DFT results

r2SCAN+rVV10 predicts that one Ar atom in non-crystalline MgSiO₃ (at one cell's bottleneck, in a ring of 3 Mg, 3 Si and 6 O atoms, centred 2.03 Å from the nearest atom of the undisturbed glass, closest contact Ar to O 2.45 Å) (remark: a learned potential made the glass; bonds of the glass change; one of the path's saddles is unconfirmed, so the barrier may be too low; a lower path may be missing) has a hop length d over the migration barrier of 5.6 Å, a maximum displacement of any glass atom between the initial and final states of the hop of 1.2 Å, an activation energy for that single hop out of the shallower well (coarser computational settings) of 1.08 eV and an energy barrier for that single jump from its lower-energy side at coarser settings of 2.68 eV.

HSE06 on r2SCAN geometries predicts that a Zn atom (bonded to 4 O at 1.87 to 2.09 Å) in a-InZnO (In:Zn = 1:2) (defect-free, quenched sample 5) (remark: such values missed their lab check; a learned potential made the glass) has a ⁶⁷Zn quadrupole coupling constant (C_Q) of -24.3 MHz.

HSE06 predicts that the (Y(Hf)–Y(Hf)) defect complex in monoclinic HfO₂ in No. 14 (charge -1, spin 1/2, about C1 symmetry, nucleus: O with 2 Hf at 1.99 to 2.12 Å and 1 Y at 2.17 Å, 2.9 Å from the atom with the most spin) (remark: a lower, rearranged state exists) has a ¹⁷O principal hyperfine coupling constant (smallest in magnitude) of -0.95 MHz, a principal component of A(¹⁷O) with the second-largest magnitude of -1.27 MHz, a largest-magnitude principal value of the ¹⁷O hyperfine tensor of -16.1 MHz and a core contribution to the ¹⁷O Fermi contact term of 4.08 MHz.

rev-vdW-DF2//r2SCAN+rVV10 predicts that the etch step (*N)3Si(NH2) + HF(g) + NH3(g) → (*N)2SiF(NH2) + *NH + NH3(g) (HF breaking the Si-N back bond, with NH3 as the proton's relay) on amorphous Si3N4 with 4.3 NH2 and 4.3 NH per nm² (at the Si that starts bonded to N at 1.73, N at 1.73, N at 1.79 and N at 1.79 Å, whose 1.79 Å bond breaks, 1.16 nm² cell) (remark: r2SCAN+rVV10 missed its lab check on barriers; a higher saddle may lie on the way; a lower path may exist; its edge-sharing tetrahedra may be unusually reactive; one patch of a glass that a learned potential made; one site of one small amorphous model; other bonds change too; the product has a lower form; the saddle covers only a later part of the step; the saddle covers only part of the step; the surface is metastable, as it has a lower form) has a back-reaction barrier from an intermediate of 0.47 eV.

HSE06 predicts that the (Fᵢ–Hf(In)) defect complex in bixbyite In₂O₃ in No. 206 (charge +1, spin 1/2, on the In site with 6 O at a mean 2.19 Å, about C1 symmetry) (remark: a lower, rearranged state exists) has a total spin population on the F atoms of 0.07 electrons, a total spin population on the Hf atoms of -0.01 electrons, a total spin population on the In atoms of -0.01 electrons and a total spin population on the O atoms of 0.96 electrons.

TASK on r2SCAN geometries gives rutile GeO2 (P42/mnm) with Nb on 6.25% of the Ge sites (2.2×10²¹ cm⁻³) (periodic array of neutral dopants, at the undoped r2SCAN lattice, no spin-orbit coupling) (remark: not checked against measurements) a theoretical average majority-spin Nb d-level energy in the gap above the valence-band edge of 2.81 eV, a theoretical bottom of the Nb d level in the majority-spin channel within the bandgap, relative to the valence band maximum of 2.72 eV, a theoretical upper band edge of the in-gap Nb d level (majority spin) above the VB edge of 2.88 eV, an occupation of the majority-spin Nb d level in the band gap of 100 % and a PDOS weight on Nb of the majority-spin Nb-d in-gap state of 80 %.

PBEsol gives the band of the C-O stretch of CO bonded to Mo (the lower in wavenumber of 2 such; 4 modes per cell) at the reacting site after the step Mo(CO)6 → Mo(CO)5* + CO* on bare Cu(111) (0.9 nm² cell) (remark: not checked against measurements; the product may have lower forms) an IR intensity per cell with the field normal to the surface of 3.8 km/mol.

rev-vdW-DF2 with HSE06 band edges gives the Agᵢ defect in rhombohedral Bi₂Te₃ in No. 166 (with the pure elements as reservoirs) (remark: a lower state may be missing; not checked against measurements) a formation energy for EF in the middle of the band gap of 0.35 eV and a q minimizing the formation energy E_f(q) at EF = Eg/2 above the VBM of 1 e.

r2SCAN+rVV10//rev-vdW-DF2 predicts that the reaction cyclo[C(CHO)CHCHCHCH]* → cyclo[C(CO)CHCHCHCH]* + H* on Pt(111) (remark: not checked against measurements) has a reaction energy for separately adsorbed reactants and products of -0.48 eV.

r2SCAN gives the Cd(Ga) defect in β-Ga₂O₃ in No. 12 (on the Ga site with 6 O neighbours at a mean 2.00 Å, net spin 1 μB at charge 0 and 0 μB at charge -1) (remark: such energies were too low in their lab check) a vertical transition energy for radiative electron capture, initial charge state 0 of 1.95 eV.

harmonic transition-state theory on RPBE//rev-vdW-DF2 predicts that the reaction Ti(N(CH3)2)2Cl2* → Ti(N(CH3)2)Cl2* + N(CH3)2* on Si-terminated C54-TiSi2(111) precovered with 3.7 N(CH3)2 per nm² (1.36 nm² cell) (remark: the barrier may be too high, as the path starts above the reactants' lowest state; the layer rearranges into a higher form than its reference, and a lower one may exist; may be too fast, as any rise to the separated fragments isn't counted; the reactant is unbound in this method, so this means little) has a log10 of the forward rate constant in s⁻¹ at 200 °C of -42.5, a log10 of the forward rate constant in s⁻¹ at 300 °C of -33.5 and a log10 of the forward rate constant in s⁻¹ at 400 °C of -27.2.

r2SCAN+rVV10 with HSE06 band edges gives Be on Mo's site in 2H-MoTe2 in P63/mmc (remark: not converged with the cell's size) a (+1/0) CTL above the VBM of 0.22 eV and a (+1/0) CTL below the CBM of 0.97 eV.